Simulation summary

Compound	Space group	Method	Remark	Magnetization M [μB per atom]
Ga2FeGe	Cmc2_1	r²SCAN	the magnetic order is undecided	0.0
BeMn2Si3	P4mm	r²SCAN	-	0.0